Simulation summary

Task: estimate the r2SCAN meta-GGA result for an O atom (bonded to 2 Ga and 1 Zn; to 3 Ga and 1 Zn without the defect; 2.33 Å from the defect) at an O vacancy with one H 3.9 Å away (charge -1; as H on metal; the missing O was bonded to 2 Ga and 2 Zn; the metals nearest to the vacant site are Ga at 1.4 Å, Ga at 1.7 Å, Ga at 2.1 Å, Ga at 3.0 Å and Ga at 3.6 Å) in amorphous oxide of Ga and Zn in the atomic ratio 5:1 (remark: not checked against measurements; a learned potential made the glass; metals trap two of the electrons; without the cell's charged background, about 0.2 eV higher per unit of positive charge; with the core hole its sign may differ).
Answer: initial-state ΔBE(O 1s) vs. the O mean in the defect-free film -0.38 eV and initial-state contribution to the O 1s binding energy shift, referenced to the same atom with no defect present -0.47 eV

Task: estimate the r2SCAN meta-GGA result for an O atom (bonded to 2 In and 1 Ga; 3.30 Å from the defect) at an O vacancy holding one H (charge +1; as H on metal; the missing O was bonded to 2 In and 1 Ga; nearest metals Ga at 1.9 Å, In at 2.1 Å, In at 2.2 Å, In at 3.4 Å and In at 3.6 Å) in amorphous In-Ga oxide (In:Ga = 2:1) (remark: not checked against measurements; a learned potential made the glass; without the cell's charged background, about 0.2 eV higher per unit of positive charge; with the core hole its sign may differ).
Answer: initial-state ΔBE(O 1s) vs. the O mean in the defect-free film -0.06 eV and initial-state contribution to the O 1s binding energy shift, referenced to the same atom with no defect present 0.09 eV

Task: estimate the r2SCAN meta-GGA result for an O atom (bonded to 1 In and 2 Ga; 2.91 Å from the defect) at an O vacancy holding one H (charge -1; as H on metal; the missing O was bonded to 2 In and 2 Ga; nearest metals Ga at 1.8 Å, In at 2.3 Å, In at 2.6 Å, Ga at 3.4 Å and Ga at 3.5 Å) in amorphous oxide of In and Ga in the atomic ratio 3:1 (remark: not checked against measurements; a learned potential made the glass; the structure isn't a minimum in HSE06; it may ionize in a larger cell; metals trap two of the electrons, and in HSE06 such forms are almost never as stable as charge +1; includes a lasting rearrangement of the glass; without the cell's charged background, about 0.2 eV higher per unit of positive charge; with the core hole its sign may differ).
Answer: initial-state ΔBE(O 1s) vs. the O mean in the defect-free film 0.02 eV and initial-state contribution to the O 1s binding energy shift, referenced to the same atom with no defect present -0.08 eV

Q: What does r2SCAN meta-GGA give for an O atom (bonded to 4 In; 3.87 Å from the defect) at interstitial H (charge -1; as a hydroxyl; nearest metals In at 2.6 Å, In at 2.7 Å, In at 2.7 Å, In at 2.7 Å and In at 2.7 Å) in amorphous 4:1:1 indium-gallium-zinc oxide (remark: not checked against measurements; a learned potential made the glass; the structure isn't a minimum in HSE06; it may ionize in a larger cell; metals trap two of the electrons, and in HSE06 such forms are almost never as stable as charge +1; without the cell's charged background, about 0.2 eV higher per unit of positive charge; with the core hole its sign may differ)?
A: The initial-state ΔBE(O 1s) vs. the O mean in the defect-free film is 0.17 eV and the initial-state contribution to the O 1s binding energy shift, referenced to the same atom with no defect present is 0.22 eV.

Task: estimate the r2SCAN meta-GGA result for an O atom (bonded to 1 In and 2 Ga; 2.29 Å from the defect) at interstitial H (charge -1; as H on metal; nearest metals In at 1.8 Å, Ga at 1.9 Å, Ga at 2.3 Å, In at 2.6 Å and Ga at 3.7 Å) in amorphous 3:2:1 indium-gallium-zinc oxide (remark: not checked against measurements; a learned potential made the glass; usually not the lowest form at this charge; includes a lasting rearrangement of the glass; without the cell's charged background, about 0.2 eV higher per unit of positive charge; with the core hole its sign may differ).
Answer: initial-state ΔBE(O 1s) vs. the O mean in the defect-free film 0.49 eV and initial-state contribution to the O 1s binding energy shift, referenced to the same atom with no defect present -0.14 eV

Task: estimate the r2SCAN meta-GGA result for an O atom (bonded to 1 In and 3 Zn; 3.66 Å from the defect) at interstitial H (charge -1; as a hydroxyl; nearest metals Zn at 2.5 Å, Ga at 2.7 Å, Zn at 2.7 Å, In at 2.9 Å and In at 2.9 Å) in amorphous 2:1:3 indium-gallium-zinc oxide (remark: not checked against measurements; a learned potential made the glass; it may ionize in a larger cell; metals trap two of the electrons, and in HSE06 such forms are almost never as stable as charge +1; includes a lasting rearrangement of the glass; without the cell's charged background, about 0.2 eV higher per unit of positive charge; with the core hole its sign may differ).
Answer: initial-state ΔBE(O 1s) vs. the O mean in the defect-free film -0.16 eV and initial-state contribution to the O 1s binding energy shift, referenced to the same atom with no defect present 0.29 eV

Q: What does r2SCAN meta-GGA give for an O atom (bonded to 2 In and 1 Zn; 3.66 Å from the defect) at interstitial H (charge -1; as a hydroxyl; nearest metals Zn at 2.6 Å, Ga at 2.7 Å, In at 2.7 Å, In at 2.7 Å and Zn at 3.1 Å) in amorphous 2:1:1 indium-gallium-zinc oxide (remark: not checked against measurements; a learned potential made the glass; it may ionize in a larger cell; metals trap two of the electrons, and in HSE06 such forms are almost never as stable as charge +1; without the cell's charged background, about 0.2 eV higher per unit of positive charge; with the core hole its sign may differ)?
A: The initial-state ΔBE(O 1s) vs. the O mean in the defect-free film is -0.67 eV and the initial-state contribution to the O 1s binding energy shift, referenced to the same atom with no defect present is -0.10 eV.

Q: What does r2SCAN meta-GGA give for an O atom (bonded to 1 In and 2 Ga; 2.43 Å from the defect) at an O vacancy holding one H (charge +1; as H on metal; the missing O was bonded to 1 In and 3 Ga; nearest metals Ga at 1.9 Å, Ga at 1.9 Å, Ga at 2.2 Å, In at 2.3 Å and Ga at 3.4 Å) in amorphous oxide of In and Ga in the atomic ratio 1:2 (remark: not checked against measurements; a learned potential made the glass; without the cell's charged background, about 0.2 eV higher per unit of positive charge; with the core hole its sign may differ)?
A: The initial-state ΔBE(O 1s) vs. the O mean in the defect-free film is 0.52 eV and the initial-state contribution to the O 1s binding energy shift, referenced to the same atom with no defect present is 0.43 eV.

Q: What does r2SCAN meta-GGA give for an O atom (bonded to 3 Ga; 3.89 Å from the defect) at interstitial H (charge +1; as a hydroxyl; nearest metals Zn at 2.3 Å, Ga at 2.4 Å, Zn at 2.8 Å, Ga at 3.0 Å and Ga at 3.1 Å) in amorphous oxide of Ga and Zn in the atomic ratio 2:1 (remark: not checked against measurements; a learned potential made the glass; without the cell's charged background, about 0.2 eV higher per unit of positive charge; with the core hole its sign may differ)?
A: The initial-state ΔBE(O 1s) vs. the O mean in the defect-free film is 0.47 eV and the initial-state contribution to the O 1s binding energy shift, referenced to the same atom with no defect present is -0.07 eV.

Task: estimate the r2SCAN meta-GGA result for an O atom (bonded to 1 Ga and 3 Zn; 3.90 Å from the defect) at interstitial H (charge -1; as H on metal; nearest metals Ga at 1.6 Å, Zn at 2.2 Å, Ga at 2.5 Å, Zn at 2.9 Å and Zn at 3.0 Å) in amorphous Ga-Zn oxide (Ga:Zn = 1:1) (remark: not checked against measurements; a learned potential made the glass; usually not the lowest form at this charge; without the cell's charged background, about 0.2 eV higher per unit of positive charge; with the core hole its sign may differ).
Answer: initial-state ΔBE(O 1s) vs. the O mean in the defect-free film 0.33 eV and initial-state contribution to the O 1s binding energy shift, referenced to the same atom with no defect present -0.27 eV

Q: What does r2SCAN meta-GGA give for an O atom (bonded to 2 Ga and 1 Zn; 3.17 Å from the defect) at an O vacancy holding two H (charge +2; as one H on metal and a hydroxyl; the missing O was bonded to 1 In, 1 Ga and 1 Zn; nearest metals Zn at 1.9 Å, Ga at 2.1 Å, In at 2.9 Å, Ga at 3.3 Å and Ga at 3.3 Å) in amorphous In-Ga-Zn oxide (In:Ga:Zn = 1:2:1) (remark: not checked against measurements; a learned potential made the glass; without the cell's charged background, about 0.2 eV higher per unit of positive charge; with the core hole its sign may differ)?
A: The initial-state ΔBE(O 1s) vs. the O mean in the defect-free film is 0.29 eV and the initial-state contribution to the O 1s binding energy shift, referenced to the same atom with no defect present is 0.15 eV.

Task: estimate the r2SCAN meta-GGA result for an O atom (bonded to 1 Ga and 3 Zn; 3.64 Å from the defect) at an O vacancy (charge 0; the missing O was bonded to 1 Ga and 3 Zn; nearest metals Zn at 1.4 Å, Zn at 1.8 Å, Zn at 1.8 Å, Ga at 3.2 Å and Zn at 3.2 Å) in amorphous oxide of Ga and Zn in the atomic ratio 1:2 (remark: not checked against measurements; a learned potential made the glass; includes a lasting rearrangement of the glass; with the core hole its sign may differ).
Answer: initial-state ΔBE(O 1s) vs. the O mean in the defect-free film 0.36 eV and initial-state contribution to the O 1s binding energy shift, referenced to the same atom with no defect present 0.08 eV

Task: estimate the r2SCAN meta-GGA result for an O atom (bonded to 2 In and 2 Zn; 3.48 Å from the defect) at two interstitial H from a split H2 (charge 0; as one H on metal and a hydroxyl; the metals nearest to either H are Zn at 1.7 Å, In at 2.1 Å, In at 2.6 Å, In at 2.8 Å and In at 2.9 Å) in amorphous oxide of In and Zn in the atomic ratio 2:1 (remark: not checked against measurements; a learned potential made the glass; with the core hole its sign may differ).
Answer: initial-state ΔBE(O 1s) vs. the O mean in the defect-free film 0.07 eV and initial-state contribution to the O 1s binding energy shift, referenced to the same atom with no defect present 0.29 eV

Task: estimate the r2SCAN meta-GGA result for an O atom (neighbours Zn at 2.05 Å (which has 4 O), In at 2.08 Å (5 O), In at 2.13 Å (5 O), Zn at 2.21 Å (4 O); 2.48 Å from the defect) at an O vacancy (charge +2; the missing O was bonded to 2 In and 1 Zn; nearest metals Zn at 2.2 Å, In at 2.3 Å, In at 2.4 Å, Zn at 2.7 Å and In at 3.0 Å) in amorphous 3:1:2 indium-gallium-zinc oxide (remark: not checked against measurements; a learned potential made the glass; includes a lasting rearrangement of the glass; without the cell's charged background, about 0.2 eV higher per unit of positive charge; with the core hole its sign may differ).
Answer: initial-state ΔBE(O 1s) vs. the O mean in the defect-free film 0.29 eV and initial-state contribution to the O 1s binding energy shift, referenced to the same atom with no defect present 0.71 eV

Task: estimate the r2SCAN meta-GGA result for an O atom (bonded to 3 Ga; 3.90 Å from the defect) at interstitial H (charge +1; as a hydroxyl; nearest metals Ga at 2.4 Å, Ga at 2.4 Å, Ga at 2.6 Å, Ga at 2.7 Å and Ga at 3.4 Å) in glassy Ga₂O₃ (remark: not checked against measurements; a learned potential made the glass; without the cell's charged background, about 0.2 eV higher per unit of positive charge; with the core hole its sign may differ).
Answer: initial-state ΔBE(O 1s) vs. the O mean in the defect-free film 0.20 eV and initial-state contribution to the O 1s binding energy shift, referenced to the same atom with no defect present 0.35 eV

Task: estimate the r2SCAN meta-GGA result for an O atom (bonded to 2 Ga and 2 Zn; 3.90 Å from the defect) at an O vacancy (charge +2; the missing O was bonded to 2 In and 1 Zn; nearest metals In at 2.3 Å, Zn at 2.6 Å, Zn at 2.8 Å, In at 2.9 Å and Zn at 3.2 Å) in amorphous In-Ga-Zn oxide (In:Ga:Zn = 2:1:2) (remark: not checked against measurements; a learned potential made the glass; without the cell's charged background, about 0.2 eV higher per unit of positive charge; with the core hole its sign may differ).
Answer: initial-state ΔBE(O 1s) vs. the O mean in the defect-free film 0.54 eV and initial-state contribution to the O 1s binding energy shift, referenced to the same atom with no defect present 0.19 eV